Crystal & Case & Functional & Remark & Result \\
\hline
pristine TiN(100) & surface Ti atom (bonded to 5 N, and to O and Mo of the adsorbate; 0.1 Å above the adsorbate-free surface's top heavy atom) beside the adsorbed product of the step MoO2Cl2 → MoO2Cl* + Cl*, surface coverage 0.86 nm⁻² & RPBE ΔSCF on r2SCAN+rVV10 geometries & its lab check passed, but had no case like this; its calibration, in a metal, may not carry over; the product may have lower forms & core-level Ti 2p3/2 binding energy (from the Fermi level, calibrated to one measured line) 454.81 eV \\
bare non-crystalline Al$_2$O$_3$ & Ti atom (in Cl3Ti; bonded to 3 Cl, and to 2 O of the surface) of reacted TiCl4 (split into Cl3Ti (on Al and O) and Cl (on Al)), surface coverage 0.90 nm⁻² & PBEsol ΔSCF on r2SCAN+rVV10 geometries & its lab check passed, but had no case like this; one small patch, and a learned potential made the glass; its calibration, in a metal, may not carry over; other products may be lower; less sure, as electrons probably drifted into a level that the hole pulls down; less sure for a transition metal in a compound & core-level Ti 2p3/2 binding energy (from the vacuum level of the adsorbate-free surface, calibrated to one measured line) 463.72 eV \\
clean C54 TiSi$_2$(001) surface & surface Ti atom (bonded to H and 8 Si, and to C and Al of the adsorbate; 0.1 Å above the adsorbate-free surface's top heavy atom) beside reacted AlMe2Cl (inserted into a surface bond), surface coverage 0.64 nm⁻² & r2SCAN ΔSCF on r2SCAN+rVV10 geometries & its lab check passed, but had no case like this; the thin slab distorts; the surface is metastable, as it has a lower form; its calibration, in a metal, may not carry over; other products may be lower & core-level Ti 2p3/2 binding energy (from the Fermi level, calibrated to one measured line) 454.04 eV \\
hydroxylated anatase TiO$_2$(001) slab with 4.7 terminally bound OH per nm² of surface & surface Ti atom (bonded to 5 O, and to O of the adsorbate; 1.5 Å below the adsorbate-free surface's top heavy atom) beside the adsorbed product of the step O-H* + MoO2Cl2 → O-MoO2Cl* + HCl, surface coverage 0.78 nm⁻² & HSE06 ΔSCF on r2SCAN+rVV10 geometries & its lab check passed, but had no case like this; the real surface's full reconstruction is left out; its calibration, in a metal, may not carry over; the product may have lower forms; less sure for a transition metal in a compound & core-level Ti 2p3/2 binding energy (from the vacuum level of the adsorbate-free surface, calibrated to one measured line) 463.65 eV \\
TiN(001)/m-HfO$_2$(010)/TiN(001) stack & Ti atom (bonded to 1 H at 1.92 Å and 5 N at 2.01 to 2.14 Å; bonded to the added H; in the electrode's outer plane) at H on O's site (1.8 Å into the monoclinic HfO2(010) from the electrode's outer plane) in a stack & r2SCAN ΔSCF & atoms' shifts narrowly missed their lab check; one small model of the interface; the stack has a lower, rebuilt form & core-level Ti 2p3/2 binding energy (from the Fermi level, calibrated to one measured line) 454.88 eV; core-level Ti 2p binding-energy shift (relative to the mean line inside the electrode without the defect) -0.22 eV \\
gaseous titanium tetraiodide (TiI4) & Ti atom (bonded to 4 I), one molecule in free space & RPBE ΔSCF on r2SCAN+rVV10 geometries & its calibration, in a metal, may not carry over; less sure for a transition metal in a compound & core-level Ti 2p3/2 binding energy (from the vacuum level, calibrated to one measured line) 462.77 eV \\
pristine AlN(10$\bar{1}$0) & Ti atom (bonded to 4 Cl, and to 2 N of the surface) of intact adsorbed TiCl4, surface coverage 1.08 nm⁻² & HSE06 ΔSCF on r2SCAN+rVV10 geometries & its lab check passed, but had no case like this; partly dissociated, with a bond stretched by over 18%; its calibration, in a metal, may not carry over; less sure, as electrons probably drifted into a level that the hole pulls down; less sure for a transition metal in a compound & core-level Ti 2p3/2 binding energy (from the vacuum level of the adsorbate-free surface, calibrated to one measured line) 462.28 eV \\
gaseous tetrakis(dimethylamido)titanium (Ti(NMe2)4) & Ti atom (bonded to 4 N), one molecule in free space & r2SCAN ΔSCF on r2SCAN+rVV10 geometries & its calibration, in a metal, may not carry over; less sure for a transition metal in a compound & core-level Ti 2p3/2 binding energy (from the vacuum level, calibrated to one measured line) 460.57 eV \\
orthorhombic-phase Hf$_{0.5}$Zr$_{0.5}$O$_2$ with TiN(111) top and bottom electrodes & Ti atom (bonded to 3 O at 2.00 to 2.22 Å and 3 N at 2.06 to 2.07 Å; in the electrode's outer plane that the polarization points towards) in a stack & PBEsol ΔSCF on r2SCAN geometries & atoms' shifts narrowly missed their lab check; one small model of the interface; the stack's own moments are left out & core-level Ti 2p3/2 binding energy (from the Fermi level, calibrated to one measured line) 455.50 eV; core-level Ti 2p binding-energy shift (relative to the mean line inside the electrode) -0.06 eV; initial-state part of the Ti 2p shift (relative to the mean line inside the electrode) 0.01 eV; final-state (screening) part of the Ti 2p shift (relative to the mean line inside the electrode) -0.07 eV \\
gaseous bis(cyclopentadienyl)dimethyltitanium (TiCp2Me2) & Ti atom (bonded to 12 C), isolated molecule & r2SCAN ΔSCF on r2SCAN+rVV10 geometries & its calibration, in a metal, may not carry over; less sure for a transition metal in a compound & core-level Ti 2p3/2 binding energy (from the vacuum level, calibrated to one measured line) 461.07 eV \\